Calculated properties

Task: estimate the rev-vdW-DF2 result for clean c-TaN(100) substrate, distorted, after SiI4 adsorption (adsorbed without dissociation, 0.65/nm²) (remark: partly dissociated, with a bond stretched by over 18%; the thin slab distorts; the surface is metastable, as it has a lower form; at best metastable, as a reacted form is lower in r2SCAN+rVV10).
Answer: minimum I-Ta distance between adsorbate I and surface Ta 2.90 Å